Simulation summary

magnesium oxide (MgO) (Fm-3m, cubic), nickel at the magnesium position, charge -1, spin 1/2, about D2h symmetry, nucleus: Mg with 6 O at 1.99 to 2.12 Å, 4.23 Å from the atom with the most spin, mean of 2 alike
functional: hybrid DFT (HSE06)
remark: the isotropic part lacks core polarization
isotropic part of the ²⁵Mg hyperfine tensor: -0.53 MHz
anisotropic ²⁵Mg hyperfine coupling constant b (A∥ = a + 2b): -0.10 MHz

w-aluminum nitride, magnesium-silicon pair (Mg(Al)–Si(Al)), charge +1, spin 1/2, about C1 symmetry, nucleus: Mg with 4 N at 1.98 to 2.24 Å, part of the defect, 2.24 Å from the atom with the most spin
functional: hybrid DFT (HSE06)
remark: the isotropic part lacks core polarization
isotropic part of the ²⁵Mg hyperfine tensor: 8.88 MHz
anisotropic ²⁵Mg hyperfine coupling constant b (A∥ = a + 2b): -1.82 MHz